Ru/o-Hf0.5Zr0.5O2/Ru stack in short circuit ((111)-oriented Pca2_1 film, (0001)-oriented metal), 6 cation planes thick, ordered alloy, hcp Ru strained to fit the film, abrupt single-domain model, polarization counted from cubic fluorite, with 1/2 O removed for each outermost cation at its top interface, polarized toward the top interface
functional: r2SCAN+rVV10
remark: not checked against measurements; includes any change in the interface's reconstruction
energy change from the stoichiometric interface (relative to O2 at 0 K, uncorrected): 3.86 eV per O removed

Mo/o-Hf0.5Zr0.5O2/Mo stack in short circuit ((001)-oriented Pca2_1 film, (110)-oriented metal), 8 cation planes thick, ordered alloy, bcc Mo strained to fit the film, abrupt single-domain model, polarization counted from cubic fluorite, with 1/6 O removed for each outermost cation at its top interface, polarized away from the top interface
functional: r2SCAN+rVV10
remark: not checked against measurements; includes any change in the interface's reconstruction
energy change from the stoichiometric interface (relative to O2 at 0 K, uncorrected): 4.50 eV per O removed

ferroelectric Pca2_1 Hf0.5Zr0.5O2(001) film sandwiched between Ti-terminated TiN(111) electrodes under short-circuit conditions, 8 cation planes thick, ordered alloy, rock-salt TiN strained to fit the film, abrupt single-domain model, polarization counted from cubic fluorite, with 1/2 O removed for each outermost cation at its top interface, polarized toward the top interface
functional: LDA on r2SCAN+rVV10 geometries
remark: not checked against measurements; the film became distorted at an interface; the reference film became distorted at an interface; includes any change in the interface's reconstruction
energy change from the stoichiometric interface (relative to O2 at 0 K, uncorrected): 5.80 eV per O removed